Simulation summary

We ran TASK on Cu2KNaSe2 in P-3m1 and found that its CBM effective mass is 0.17 m_e.